Simulation summary

Calculations on a pair made of an aluminum substitutional and a selenium substitutional in silicon (defect charge of +1) with r2SCAN meta-GGA (remark: such values missed their lab check; one k-point can split like atoms by about 0.3 eV; the frozen core may make Si's shifts 10 to 20% too large) yield a ΔE_B(Si 2p) relative to the perfect crystal (initial state, mean of 3 atoms 3.0 Å from the defect centre) of -0.25 eV, a ΔE_B(Si 2p) relative to the perfect crystal (initial state, mean of 3 atoms 3.1 Å from the defect centre) of 1.22 eV, a ΔE_B(Si 2p) relative to the perfect crystal (initial state, mean of 3 atoms 4.0 Å from the defect centre) of 0.40 eV, a ΔE_B(Si 2p) relative to the perfect crystal (initial state, mean of 3 atoms 4.8 Å from the defect centre) of 0.13 eV and a ΔE_B(Si 2p) relative to the perfect crystal (initial state, mean of 3 atoms 4.9 Å from the defect centre) of 0.40 eV.